Simulation summary

Cs2SnBr4I2 in I4/mmm, (100) surface plane, 4.0 Å film / r2SCAN / surface energy 0.11 J/m^2
nickel bismuthide (NiBi) in Cmcm, (100) surface plane, 9.2 Å film / LDA (remark: doubtful: it includes the strain energy of another functional's geometry) / surface energy 0.98 J/m^2
CeGa2 in P6/mmm, (11-20) surface plane, 6.3 Å film / BLYP+SOC (remark: doubtful: it includes the strain energy of another functional's geometry) / surface energy 0.75 J/m^2
Ti4NO in I4_1md, (110) surface plane, 12.3 Å film / r2SCAN (remark: doubtful: the cells may differ in a second way, such as a distortion that only some of them made, so their differences needn't come from the stated change) / surface energy 2.85 J/m^2